First-principles data

cubic VCo intermetallic (Pm-3m, #221); SCAN; cell volume per atom 12.1 Å^3/atom
cubic zinc nickel antimonide (ZnNi₂Sb) (Fm-3m, #225); SevenNet-0 (machine-learned potential); lowest zone-centre optic mode frequency (negative when imaginary) 84.19 1/cm
tetragonal strontium silver platinum germanide (SrAg₂PtGe) (I4mm, #107); PBEsol; N(E) within ~0.2 eV of E_F 0.452 states/eV per atom; VRH shear modulus G 26.96 GPa; Hill Young's modulus E_H 73.11 GPa; elastic stiffness coefficient c11 98.45 GPa; elastic stiffness coefficient c12 65.03 GPa; elastic stiffness coefficient c13 80.57 GPa
tetragonal strontium rhodium arsenide (SrRh₂As₂) (I4/mmm, #139), +3.6% uniaxial strain along [001], other dimensions held; MS2; N(E) within ~0.2 eV of E_F 0.450 states/eV per atom; E_strained − E_unstrained 6.881 meV per atom; uniaxial stress (+ tensile, − compressive) 3.049 GPa
cubic aluminum vanadate (F-43m, #216), +1% biaxial strain in the (001) plane; BLYP+U; E_strained − E_unstrained 0.975 meV per atom; mean biaxial stress (tension positive) 0.720 GPa
hexagonal zirconium nickel silicide (ZrNiSi) (P6₃mc, #186), on the lattice of TiNiSi; PBEsol; ⟨d_NN⟩ 2.371 Å; ⟨d⟩ from the Zr site to its 14 NNs 2.745 Å
chalcopyrite MgSiN2 (I-42d); LDA; cell volume per atom 10.4 Å^3/atom
tetragonal hafnium titanium carbide (Hf₂TiC₃) (I4/mmm, #139); r2SCAN; ρλ figure of merit for c-axis transport 26.86 10⁻¹⁶ Ω m²
orthorhombic Al₅N₃O₃ (Pmm2, #25); PBEsol; cell volume per atom 11.3 Å^3/atom
stannite Cu₂CdSiTe₄ (I-42m, #121), +1.5% biaxial strain in the (001) plane; B3LYP+SOC; cell volume per atom 30.3 Å^3/atom
Mo5S2Se6Te2 (P3m1), on the lattice of Hf5S2Se6Te2; rVV10 (remark: doubtful); N(E) within ~0.4 eV of E_F 0.857 states/eV per atom; spin polarization near the Fermi level 40.32 %
monoclinic Rb₂LiIrI₅Br (Cm, #8); GW (G₀W₀@PBE); calculated E_gap 2.89 eV
tetragonal NbCu₂Pt intermetallic (P4/mmm, #123); PET-MAD-S 1.6 (machine-learned potential); lowest zone-centre optic mode frequency (negative when imaginary) 65.65 1/cm
NbInSn (Cmcm); PBEsol; lowest zone-centre optic mode frequency (negative when imaginary) 71.07 1/cm
cubic Cr₂Pt intermetallic (Fd-3m, #227); PBEsol; Poisson's ratio (Hill) 0.366; longitudinal wave speed c_L in a polycrystal 5.370 km/s; polycrystalline shear wave velocity 2.466 km/s; Debye temperature from elastic constants 357.8 K
tetragonal NbW₂Mo₅ intermetallic (I4/mmm, #139); r2SCAN; ρ(300 K) 4.6 μΩ-cm